unpassivated Ge(111)-2×2 surface with germanium adatoms, reaction SiH2I2(g) → SiH2I* + I* (dissociative adsorption; SiH2I goes to the Ge rest atom and I to the Ge adatom) at an adatom and the nearest rest atom (bare Ge and bare Ge), cell cross-section 1.66 nm² parallel to the surface | r2SCAN+rVV10 | r(Si-Ge), bond formed, in the product geometry 2.38 Å | r(I-Ge), bond formed, in the product geometry 2.58 Å